Computed values

Task: estimate the DD-PBE0 on HSE06 geometries result for a Be_C center in C (carbon) (Fd-3m) (charge +1, spin 3/2, about Td symmetry).
Answer: sum of Be atomic spin populations 0.31 electrons and sum of C atomic spin populations 2.69 electrons